Simulation summary

When Hf(Zr)–Cl(O) in m-ZrO2 (charge 0, spin 1/2, on the O site with 3 Zr at a mean 2.09 Å, about C1 symmetry, nucleus: Zr with 6 O at 2.10 to 2.27 Å and 1 Cl at 2.44 Å, with the most spin) is calculated with r2SCAN on HSE06 geometries (remark: hardly checked against measurements for such a metal; the orbital term is left out, and may be large; the isotropic part lacks core polarization; in a test radical the isotropic part was over 25% off the all-electron value), the axial ⁹¹Zr hyperfine coupling b (A∥ = a + 2b) is -8.42 MHz.

We ran r2SCAN on HSE06 geometries on Va(O)–W(Hf) in ordered Hf0.5Zr0.5O2 (Pc, no. 7) (polar orthorhombic phase, Hf and Zr in alternate (001) planes, charge 0, spin 1, on the O site with 2 Hf and 2 Zr at a mean 2.19 Å, about C1 symmetry, nucleus: Zr with 6 O at 2.04 to 2.36 Å, 3.3 Å from the atom with the most spin) (remark: hardly checked against measurements for such a metal; the isotropic part lacks core polarization; in a test radical the isotropic part was over 25% off the all-electron value) and found that its axial ⁹¹Zr hyperfine coupling b (A∥ = a + 2b) is 0.78 MHz.